First-principles data

| compound | space group | functional | remark | B/G ratio | compressional wave velocity [km/s] | transverse sound velocity [km/s] | average acoustic velocity [km/s] | Debye temperature θ$_{D}$ [K] | glass limit of κ$_{lat}$ [W/mK] |
|---|---|---|---|---|---|---|---|---|---|
| MgCrB4 | P6/mmm | r2SCAN meta-GGA | metallic, and in good metals electrons carry most of the heat | 1.09 | 10.1 | 6.49 | 7.13 | 1031 | 3.0 |
| SrLaGa3O7 | Cmm2 | r2SCAN meta-GGA | - | 2.30 | 5.69 | 2.99 | 3.34 | 409 | 1.1 |
| Cd1 Ru1 Y4 | F$\bar{4}$3m | r2SCAN meta-GGA | metallic, and in good metals electrons carry most of the heat | 2.36 | 3.99 | 2.08 | 2.33 | 233 | 0.51 |
| Cu2MnGaTe4 | I-42m | r2SCAN+rVV10 | metallic, and in good metals electrons carry most of the heat | 3.69 | 3.56 | 1.59 | 1.79 | 178 | 0.42 |
| Mn1 O6 Sn1 Te1 | P321 | r2SCAN+U | - | 2.31 | 6.27 | 3.28 | 3.67 | 478 | 1.4 |
| Zr2Te | C2/m | r2SCAN meta-GGA | metallic, and in good metals electrons carry most of the heat | 3.09 | 4.46 | 2.12 | 2.39 | 248 | 0.59 |
| Ba1 F7 Fe1 Zn1 | P2$_{1}$/c | r2SCAN+U | - | 2.20 | 4.61 | 2.45 | 2.74 | 345 | 0.95 |
| Ni1 Pr3 | Pnma | r2SCAN meta-GGA | metallic, and in good metals electrons carry most of the heat | 2.72 | 2.90 | 1.44 | 1.62 | 156 | 0.34 |
| P1 S4 Sr1 | P$\bar{1}$ | r2SCAN+rVV10 | - | 2.80 | 3.79 | 1.86 | 2.09 | 214 | 0.49 |
| Au2 Pd1 Sc3 | P4/mmm | r2SCAN meta-GGA | metallic, and in good metals electrons carry most of the heat | 3.11 | 4.26 | 2.02 | 2.27 | 254 | 0.65 |
| iridium sesquisulfide (Ir$_{2}$S$_{3}$) | Pbcn | r2SCAN meta-GGA | - | 1.79 | 5.74 | 3.25 | 3.61 | 429 | 1.1 |
| Nb1 Pt1 Zn1 | P6$_{3}$/mmc | r2SCAN meta-GGA | metallic, and in good metals electrons carry most of the heat | 2.57 | 4.92 | 2.49 | 2.79 | 335 | 0.89 |
| Bi2 La6 Ni1 | P$\bar{6}$2m | r2SCAN+rVV10 | metallic, and in good metals electrons carry most of the heat | 2.16 | 3.09 | 1.65 | 1.85 | 174 | 0.35 |
| Co1 O7 P2 Zn1 | P$\bar{1}$ | r2SCAN+U | - | 1.53 | 6.02 | 3.56 | 3.94 | 531 | 1.5 |
| MoIr5Al4 | P4/mmm | r2SCAN meta-GGA | metallic, and in good metals electrons carry most of the heat | 1.75 | 5.78 | 3.29 | 3.66 | 456 | 1.2 |
| Ni3 Sr2 | P$\bar{3}$m1 | r2SCAN+rVV10 | metallic, and in good metals electrons carry most of the heat | 2.31 | 3.74 | 1.96 | 2.19 | 224 | 0.50 |
| Ca5 Mn8 O13 | R3m | r2SCAN+U | - | 2.09 | 7.17 | 3.87 | 4.32 | 563 | 1.6 |
| ordered Ba$_{0.5}$Sr$_{0.5}$RuSi | P4mm | r2SCAN+rVV10 | metallic, and in good metals electrons carry most of the heat | 1.18 | 3.39 | 2.14 | 2.35 | 234 | 0.48 |
| Ag1 Al4 Ca2 Pt3 | P$\bar{4}$m2 | r2SCAN meta-GGA | metallic, and in good metals electrons carry most of the heat | 4.65 | 4.15 | 1.70 | 1.92 | 214 | 0.59 |
| ordered AuIn$_{0.5}$Al$_{0.5}$Te$_{2}$ | I$\bar{4}$ | r2SCAN+rVV10 | - | 3.15 | 3.35 | 1.58 | 1.78 | 169 | 0.37 |
| nickelic sulfate (Ni$_{2}$(SO$_{4}$)$_{3}$) | R$\bar{3}$ | r2SCAN+U | - | 1.12 | 5.28 | 3.37 | 3.71 | 479 | 1.3 |
| La5Sc2Mg | I4mm | r2SCAN meta-GGA | metallic, and in good metals electrons carry most of the heat | 2.07 | 3.14 | 1.70 | 1.90 | 178 | 0.36 |
| Ti3GaC | Pm-3m | r2SCAN meta-GGA | metallic, and in good metals electrons carry most of the heat | 1.55 | 7.62 | 4.49 | 4.97 | 611 | 1.6 |
| aluminium arsenite (AlAsO$_{3}$) | R$\bar{3}$ | r2SCAN+rVV10 | - | 1.52 | 5.15 | 3.05 | 3.38 | 435 | 1.2 |